First-principles data

InAu3Pd6 (P2_1/m, #11) by r²SCAN, from the Fermi surface -> mean plasma energy ħω_p 4.47 eV
Sn2NiLi (R3m, #160) by r²SCAN, from the Fermi surface -> mean plasma energy ħω_p 5.83 eV